- Cu2TaO4 (space group Cc, no. 9): r2SCAN maximum local magnetic moment 0.60 Bohr magnetons, magnetization 0.03 T, abs((N_↑ − N_↓)/(N_↑ + N_↓)) at EF 100 %, energy advantage of parallel spin alignment over the best alternative arrangement -29 meV per magnetic atom